Calculated properties

At the LAK on r2SCAN geometries level, an O atom (bonded to 2 Ga; 1.55 Å from the defect) at interstitial H (charge -1; as a hydroxyl; nearest metals Ga at 2.4 Å, Ga at 2.5 Å, Ga at 2.6 Å, Ga at 2.6 Å and Ga at 2.9 Å) in a-GaZnO (Ga:Zn = 5:1) (remark: such values missed their lab check; a learned potential made the glass; metals trap two of the electrons; includes a lasting rearrangement of the glass) shows an oxygen-17 quadrupolar coupling C_Q of -4.33 MHz.
According to HSE06, a La atom occupying a Hf lattice site complexed with a F atom occupying an O lattice site in monoclinic HfO2 (charge -1, spin 1/2, on the O site with 3 Hf at a mean 2.08 Å, about C1 symmetry, nucleus: Hf with 6 O at 2.07 to 2.28 Å and 1 F at 2.12 Å, with the most spin) (remark: hardly checked against measurements for such a metal; this charge is never the stable one; the orbital term is left out, and may be large; the isotropic part lacks core polarization) has a ¹⁷⁷Hf isotropic hyperfine parameter a_iso of -6.98 MHz and a ¹⁷⁷Hf dipolar HFC A_dip (A∥ = A_iso + 2A_dip) of 7.50 MHz.
According to r2SCAN-D4/SMD//B3LYP-D4 with 12 explicit outer waters, the binding of C3H3N2⁻ to [Au(C3H4N2)(OH)] in water to give [Au(C3H3N2)2]⁻ and H2O (ligand, in any protonation state: pyrazole) (remark: the same calculation in ωB97M-V/SMD missed its lab check; the method's mean absolute error on like measurements is 2.9 log units) has a log10 K_assoc at T = 25 °C of 10.3.
At the r²SCAN level, Sn-doped polar orthorhombic ZrO2 (Pca2₁) with Sn on 6.25% of cation sites (biaxially strained (+2%) (001) film, single Zr30Sn2O64 SQS, coherent polarization reversal, O-crossing path through Pbcm (cation planes traversed)) (remark: the same calculation in r2SCAN+rVV10 missed its lab check; real films switch at far lower fields) shows an ideal coercive field from the steepest point of the switching energy profile, forward of 14.7 MV/cm and an intrinsic coercive field for backward switching, from the steepest slope of the energy path of 14.7 MV/cm.
According to r²SCAN, a Zn atom (bonded to 4 O at 1.92 to 1.96 Å) in a-GaZnO (Ga:Zn = 1:2) (sample 3, generated by quenching, no defect introduced) (remark: such values missed their lab check; a learned potential made the glass) has a ⁶⁷Zn quadrupole coupling constant (C_Q) of 20.5 MHz and an EFG tensor asymmetry of 0.68.
According to PBEsol ΔSCF on r2SCAN+rVV10 geometries, a Cl atom (bonded to 3 Ta of the surface; one of 5 alike) of reacted Si2Cl6 (split into ClSi (on Ta), 5 × Cl (on Ta) and Si (on Ta)) on clean Ta(110) (θ = 0.81 nm⁻²) (remark: its lab check passed, but had no case like this; other products may be lower) has a Cl 2p3/2 BE (vs. EF, one-point calibration to experiment) of 199.57 eV.
At the HSE06 level, a S atom occupying an O lattice site complexed with a N atom occupying an O lattice site in ZnO (charge +2, spin 1/2, about C1 symmetry, nucleus: O with 4 Zn at 1.96 to 1.99 Å, 3.05 Å from the atom with the most spin) shows a principal component of A(¹⁷O) with the smallest absolute value of -2.72 MHz, a ¹⁷O principal hyperfine coupling constant (middle by magnitude) of -2.81 MHz, a largest-magnitude principal value of the ¹⁷O hyperfine tensor of -15.3 MHz and a core-polarisation term of the isotropic ¹⁷O HFCC of 3.49 MHz.
According to HSE06 ΔSCF on r2SCAN geometries, the metal atom (of those within 4 Å) whose 1s level changes most at an O vacancy (charge +2) in amorphous In-Ga-Zn oxide (In:Ga:Zn = 3:1:2) (remark: not checked against measurements; a learned potential made the glass; some sites include a lasting rearrangement of the glass) has a 1-sigma scatter of the Zn 2p core-electron binding energy shift (ΔCEBE) across 12 sites where the atom concerned is zinc of 0.30 eV.
At the r2SCAN ΔSCF on r2SCAN+rVV10 geometries level, a Br atom (bonded to Si, and to Ti of the surface; one of 4 alike) of intact adsorbed SiBr4 on TiN(100) (clean surface) (θ = 0.86 nm⁻²) (remark: not checked against measurements; partly dissociated, with a bond stretched by over 18%; at best metastable, as a reacted form is lower) shows a ΔBE(Br 3d5/2) vs. Br bonded to Si in SiBr4(g) (adsorbate-free surface work function Φ added) of -5.16 eV, a Br 3d5/2 BE shift, initial-state part (adsorbate-free surface WF added, reference: Br bonded to Si in gas-phase SiBr4) of -2.60 eV and a Br 3d5/2 BE shift due to final-state effects, referenced to Br bound to Si in SiBr4 vapor (WF of the adsorbate-free surface added to the BE) of -2.56 eV.
At the HSE06 ΔSCF on r2SCAN geometries level, an In atom (neighbours O at 2.04, 2.08, 2.10 and 2.12 Å; nearest metal Zn at 3.16 Å; 3.95 Å from the defect) at an O vacancy (charge +2; the missing O was bonded to 3 Ga; nearest metals Ga at 1.6 Å, Ga at 2.1 Å, Ga at 2.7 Å, Ga at 2.7 Å and In at 3.2 Å) in a-InGaZnO4 (cooling rate 3 K/ps) (remark: not checked against measurements; a learned potential made the glass; includes a lasting rearrangement of the glass; without the cell's charged background, about 0.2 eV higher per unit of positive charge) shows an In 3d BE shift vs. mean In BE of the defect-free film of 0.33 eV.
According to r2SCAN+rVV10//rev-vdW-DF2, CH2C(C)O* → CH2CC* + O*, Al/Cu-terminated η2-CuAl(001), axes b < c < a (remark: the same calculation in rev-vdW-DF2 missed its lab check; the surface itself rearranges) has a forward barrier Ea,fwd, referenced to the adsorbed reactant of 1.41 eV.
According to HSE06 ΔSCF, a Zr atom (bonded to 6 O at 2.02 to 2.52 Å and 1 F at 2.12 Å; bonded to the added F; 1.4 Å into the orthorhombic Hf0.5Zr0.5O2 from the interface) at an O vacancy with added F (charge +1; 0.4 Å into the orthorhombic Hf0.5Zr0.5O2 from the interface) in a stack of Hf0.5Zr0.5O2 (orthorhombic, (100) orientation) on SiO2 (amorphous) (remark: atoms' shifts narrowly missed their lab check; one small model of the interface; the alloy is an ordered stand-in) has a Zr 3d BE shift vs. the same atom without the defect of 0.47 eV.
According to PBEsol + Kubo-Greenwood, randomly placed Cu atoms on Si sites in NiSi2 (Fm-3m, cubic) (9% of Si sites, equivalent to 5.8 per 100 total lattice sites, no thermal vibrations, isotropic average) (remark: over 15% unsure, as the sampled cells differ) has a ρ_res of 34.6 μΩ-cm and a residual resistivity per unit defect concentration of 6.0 μΩ cm per % of sites.
According to G0W0@ωB97X-D3(BJ)//ωB97X-D3(BJ), gaseous GeH2I (name: iodogermyl radical) (remark: not checked against measurements) has an ionisation energy of occupied level 1, counted from the highest, degenerate levels grouped of 8.6 eV, an ionisation energy of occupied level 2, counted from the highest, degenerate levels grouped of 10.0 eV, an ionisation energy of occupied level 3, counted from the highest, degenerate levels grouped of 10.6 eV, an ionisation energy of occupied level 4, counted from the highest, degenerate levels grouped of 11.6 eV, an ionisation energy of occupied level 5, counted from the highest, degenerate levels grouped of 12.0 eV and an ionisation energy of occupied level 6, counted from the highest, degenerate levels grouped of 12.8 eV.
At the HSE06 level, Li on Al's site next to a vacancy of N in wurtzite AlN (P63mc) (charge +2, spin 1/2, about Cs symmetry) shows a net unpaired spin on all aluminum atoms combined of 0.00 electrons, a net unpaired spin on all lithium atoms combined of 0.03 electrons and a net unpaired spin on all nitrogen atoms combined of 0.97 electrons.
At the PBEsol on rescaled r2SCAN geometries level, O trapped at a vacancy of N in ZrN (Fm-3m, cubic) (O adjacent to 6 Zr) (remark: not checked against measurements) shows an interstitial O–vacancy binding energy without zero-point correction (positive = attractive) of 4.36 eV and an O–vacancy binding energy (relative to interstitial O, positive for attraction, with r2SCAN ZPE correction) of 4.42 eV.